First-principles data

DFT-LDA gives wurtzite-structure AlN with 25% of its cation sites occupied by Sc ((0001)-oriented film at +3% biaxial strain, single Al₃₆Sc₁₂N₄₈ special quasirandom structure, monodomain) (remark: not checked against measurements) an effective thin-film piezoelectric coefficient d33,f (substrate-clamped, along the surface normal) of 24.90 pm/V.

r2SCAN meta-GGA predicts that wurtzite AlN with Ca on 16.7% of the cation sites and Ti on 16.7% of the cation sites ((0001) film at -1% biaxial strain, one quasi-random Al32Ca8Ti8N48 cell, single domain) (remark: the same calculation in r2SCAN+rVV10 missed its lab check) has an effective thin-film piezoelectric coefficient d33,f (substrate-clamped, along the surface normal) of 4.58 pm/V.

r2SCAN meta-GGA predicts that wurtzite-structure Al₀.₇₅Sc₀.₂₅N with 16.7% of its cation sites occupied by Ga ((0001)-oriented film at -1% biaxial strain, single Al₂₈Sc₁₂Ga₈N₄₈ special quasirandom structure, monodomain) (remark: the same calculation in r2SCAN+rVV10 missed its lab check) has an effective thin-film piezoelectric coefficient d33,f (substrate-clamped, along the surface normal) of 5.82 pm/V.

DFT-LDA predicts that wurtzite-structure AlN with 8.33% of its cation sites occupied by Lu ((0001)-oriented film at -2% biaxial strain, single Al₄₄Lu₄N₄₈ special quasirandom structure, monodomain) (remark: the same calculation in r2SCAN+rVV10 missed its lab check) has an effective thin-film piezoelectric coefficient d33,f (substrate-clamped, along the surface normal) of 3.74 pm/V.

DFT (PBEsol) gives polar o-HfO₂ with 6.25% of the cations replaced by Sc and 1.56% of the O sites left vacant as compensation (biaxially strained (-3%) (001) film, one Hf₃₀Sc₂O₆₃ special quasi-random supercell, monodomain state, direction 1 the long axis and direction 3 the polar axis, with P measured from fluorite) (remark: not checked against measurements) an effective thin-film piezoelectric coefficient d33,f (substrate-clamped, along the surface normal) of -0.71 pm/V.

r2SCAN meta-GGA gives wurtzite AlN with 8.33% Ca and 8.33% Ti on the cation sublattice ((0001)-oriented film at +1% biaxial strain, single Al₄₀Ca₄Ti₄N₄₈ special quasirandom structure, monodomain) (remark: the same calculation in r2SCAN+rVV10 missed its lab check) an effective thin-film piezoelectric coefficient d33,f (substrate-clamped, along the surface normal) of 6.79 pm/V.

DFT (PBEsol) predicts that wurtzite-structure ZnO with 33.3% of its cation sites occupied by Mg ((0001)-oriented film at -1% biaxial strain, single Zn₃₂Mg₁₆O₄₈ special quasirandom structure, monodomain) (remark: the same calculation in r2SCAN+rVV10 missed its lab check) has an effective thin-film piezoelectric coefficient d33,f (substrate-clamped, along the surface normal) of 5.81 pm/V.

DFT-LDA predicts that ferroelectric Pca21-phase ZrO₂ with uncompensated V_O (3.12% of O sites) (monodomain (111) epilayer, biaxial strain ε_∥ = -2%, Zr₃₂O₆₂ cell, longest lattice axis as 1, direction of P from the fluorite parent as 3) (remark: not checked against measurements) has an effective thin-film piezoelectric coefficient d33,f (substrate-clamped, along the surface normal) of -3.25 pm/V.

r2SCAN+rVV10 gives La,Nb-codoped polar orthorhombic HfO₂ (Pca2₁) with 6.25% La and 6.25% Nb on the cation sites (biaxially strained (0%) (001) film, one Hf₂₈La₂Nb₂O₆₄ special quasi-random supercell, monodomain state, direction 1 the long axis and direction 3 the polar axis, with P measured from fluorite) (remark: not checked against measurements) an effective thin-film piezoelectric coefficient d33,f (substrate-clamped, along the surface normal) of -4.33 pm/V.

DFT (PBEsol) gives wurtzite-structure GaN with 16.7% of its cation sites occupied by Lu ((0001)-oriented film at +3% biaxial strain, single Ga₄₀Lu₈N₄₈ special quasirandom structure, monodomain) (remark: the same calculation in r2SCAN+rVV10 missed its lab check) an effective thin-film piezoelectric coefficient d33,f (substrate-clamped, along the surface normal) of 8.29 pm/V.

r2SCAN meta-GGA gives polar orthorhombic (Pca21) Hf0.5Zr0.5O2 with Be on 3.12% of the cation sites and compensating vacancies on 1.56% of the O sites ((001) film at 0% biaxial strain, one quasi-random Zr16Hf15BeO63 cell, single domain, axis 1 the long one and 3 along the polarization as counted from fluorite) (remark: not checked against measurements) an effective thin-film piezoelectric coefficient d33,f (substrate-clamped, along the surface normal) of -3.24 pm/V.

r2SCAN+rVV10 gives Pca21-phase ZrO₂ doped with 6.25% Gd and 6.25% Ga (cation-site basis) and containing 3.12% compensating O vacancies (O-site basis) (zero external stress, one Zr₂₈Gd₂Ga₂O₆₂ SQS supercell, one domain, index 1 for the long axis and 3 for the polar axis, pointing along P relative to fluorite) (remark: not checked against measurements; functionals disagree widely) a film piezoelectric modulus d33,f under substrate clamping, along c of -0.07 pm/V.